Computed values

## ordered TiGe1.5Si0.5 (C2221, orthorhombic)
HSE results
theoretical E_g: 0.00 eV